{"compound": "monoclinic (P21/c) ZrO2 with Ga on 6.25% of the cation sites and compensating vacancies on 1.56% of the O sites", "system": "clamped to the polar phase's (001) plane at -1% biaxial strain, in its own lowest orientation, one quasi-random Zr30Ga2O63 cell", "method": "r2SCAN+rVV10", "mean Born effective charge of Ga [e]": 3.53, "mean Born effective charge of Zr [e]": 5.27, "mean Born effective charge of O [e]": -2.62}
{"compound": "wurtzite-type GaN with scandium substituted on 50% of the cation sites", "system": "(0001) epitaxial film, +3% biaxial strain, alloy modeled by one Ga24Sc24N48 SQS", "method": "r2SCAN+rVV10", "mean Born effective charge of Ga (perpendicular to c) [e]": 2.81, "mean Born effective charge of Ga (along c) [e]": 2.97, "mean Born effective charge of Sc (perpendicular to c) [e]": 3.07, "mean Born effective charge of Sc (along c) [e]": 3.53, "mean Born effective charge of N (perpendicular to c) [e]": -2.94, "mean Born effective charge of N (along c) [e]": -3.25}